Crystal	Symmetry	System	Method	Remark	Result
Ba4SbTe2Cl	I4/mmm	(100) facet, 10.3 Å slab	N12	doubtful: it includes the strain energy of another functional's geometry	surface energy 0.2 J/m2
Cu2Sb2Se5	-	neutral Se vacancy (next to 2 Cu) in a sheet, 36-atom cell	HISS	-	density of states within about 0.4 eV of the Fermi level 0.374 states/eV per atom